Computed values

| formula | space group | theory | result |
|---|---|---|---|
| monoclinic Mg2RhGe2 | C2/m | r2SCAN | bulk modulus 89 GPa |
| monoclinic NaPuCl5 | C2/c | r2SCAN+rVV10 | formation energy from the elements -2.13 eV/atom |
| orthorhombic La2Mg4RuIr | Amm2 | r2SCAN | single-crystal elastic constant C44 10.7 GPa; single-crystal elastic constant C55 29.0 GPa; single-crystal elastic constant C66 45.0 GPa |
| monoclinic V7S8 | C2 | r2SCAN | average Bader charge of V 1.37 e; average Bader charge of S -1.20 e |
| triclinic iron(III) bromide (FeBr3) | P1 | r2SCAN+U+rVV10 | magnetic moment 0.00 μ_B/atom |
| monoclinic KTiPSe5 | C2/m | r2SCAN+rVV10 | bulk modulus 19 GPa |
| tetragonal Pd5TlAs | P4/mmm | r2SCAN | interband ε2 averaged over 800–2500 nm 47 |
| Ba2Au2Bi3 | C2/m | r2SCAN+rVV10 | R at λ = 450 nm 50 %; R at λ = 550 nm 54 %; R at λ = 633 nm 55 %; R at λ = 650 nm 55 % |
| triclinic Rb2As2Se3S | P1 | r2SCAN with spin–orbit coupling | valence-band spin splitting 58 meV; SOC-induced conduction-band spin splitting 5 meV; conduction-band spin-splitting coefficient α 0.06 eV Å |
| hexagonal barium monoferrite (BaFe2O4) | P6_322 | HSE06 | theoretical band-gap energy 4.60 eV |
| tetragonal Ta3Fe2Ru | P4/mmm | r2SCAN | Bader volume averaged over Ta sites 14.4 Å3; Bader volume averaged over Fe sites 13.9 Å3; Bader volume averaged over Ru sites 18.2 Å3 |
| monoclinic MgGaTe3 | P2_1/m | r2SCAN+rVV10 | formation energy from the elements -0.51 eV/atom |